Calculated properties

With r2SCAN+rVV10 on rescaled r2SCAN geometries, we obtain for one sulfur atom captured by a single vacancy in Al in Fm3̄m, #225 (equilibrium vacancies, 1 bar S₂, compound formation excluded) (remark: not checked against measurements) a log10 of the solubility in S atoms per host atom (100 °C) of -3.8, a log10 of the solubility in S atoms per host atom (400 °C) of -3.5 and a log10 of the solubility in S atoms per host atom (800 °C) of -3.2. Calculations on the point defect Sᵢ in Ni-Al compound Ni₂Al₃ in P3̄m1, #164 (S_Ni plus the kicked-out Ni atom, p_H₂S = p_H₂ = 1 bar, competing compounds not considered) with RPBE on rescaled r2SCAN geometries (remark: not checked against measurements; the lowest interstitial has a host atom off its site, which may take a high barrier to reach; in the undisturbed crystal it would dissolve less, bind to vacancies more strongly and perhaps move faster) yield a log10 of the solubility in S atoms per host atom (100 °C) of -23.0, a log10 of the solubility in S atoms per host atom (400 °C) of -13.7 and a log10 of the solubility in S atoms per host atom (800 °C) of -9.2. With r2SCAN meta-GGA, we obtain for the point defect Sᵢ in iridium oxide (IrO₂) in P4₂/mnm, #136 (S_O plus the kicked-out O atom, p_S₂ = 1 bar, competing compounds not considered) (remark: not checked against measurements) a log10 of the solubility in S atoms per host atom (100 °C) of -56.5, a log10 of the solubility in S atoms per host atom (400 °C) of -33.8 and a log10 of the solubility in S atoms per host atom (800 °C) of -23.2. Calculations on the point defect Sᵢ in Ru in P6₃/mmc, #194 (at 1 bar S₂, assuming no compound formation) with r2SCAN meta-GGA (remark: not checked against measurements; the small cell strains the interstitial, raising its energy) yield a log10 of the solubility in S atoms per host atom (100 °C) of -51.5, a log10 of the solubility in S atoms per host atom (400 °C) of -31.0 and a log10 of the solubility in S atoms per host atom (800 °C) of -21.4. Calculations on the point defect Sᵢ in titanium nitride (Ti₂N) in P4₂/mnm, #136 (S_N plus the kicked-out N atom, p_S₂ = 1 bar, competing compounds not considered) with r2SCAN+rVV10 on rescaled r2SCAN geometries (remark: not checked against measurements; the lowest interstitial has a host atom off its site, which may take a high barrier to reach; in the undisturbed crystal it would dissolve less, bind to vacancies more strongly and perhaps move faster; beyond the dilute limit, so only a formal value) yield a log10 of the solubility in S atoms per host atom (100 °C) of 7.2, a log10 of the solubility in S atoms per host atom (400 °C) of 1.8 and a log10 of the solubility in S atoms per host atom (800 °C) of -0.6. With r2SCAN meta-GGA, we obtain for one sulfur atom captured by a single vacancy in Ta in P4₂/mnm, #136 (minimum-energy Ta site, vacancies in thermal equilibrium, H₂S and H₂ each at 1 bar, with no compound allowed to form) (remark: not checked against measurements; beyond the dilute limit, so only a formal value) a log10 of the solubility in S atoms per host atom (100 °C) of 2.5, a log10 of the solubility in S atoms per host atom (400 °C) of 0.0 and a log10 of the solubility in S atoms per host atom (800 °C) of -1.0.